Calculated properties

Formula & Space group & System & Functional & Result \\
\hline
InScS$_{2}$ & R3m & - & SG4 & shear modulus (Hill average) 30.50 GPa; Young's modulus (Hill average) 76.57 GPa; elastic constant C11 92.27 GPa; elastic constant C12 28.24 GPa; elastic constant C13 27.87 GPa; elastic constant C33 119.4 GPa \\
Ag$_{5}$Ti & P$\bar{6}$2m & lattice parameters set to ScAg$_{5}$ values & DFT (PBEsol) & resistivity from phonons at 300 K (in the basal plane) 27.20 μΩ cm; resistivity from phonons at 300 K (along c) 30.96 μΩ cm; electron-phonon coupling constant λ 0.349; electrons' mean free path at 300 K 4.992 nm \\